Computed values

With MACE-MPA-0 (machine-learned potential), we obtain for Zn2MgP2 (space group P-3m1) a lowest zone-centre optic mode frequency (negative when imaginary) of 94.49 cm-1.
Calculations on MnS5F (space group P1) with r2SCAN+rVV10 (remark: doubtful: this method may have relaxed the cell to another structure than the given one) yield an atomic volume of 20.5 Å^3/atom.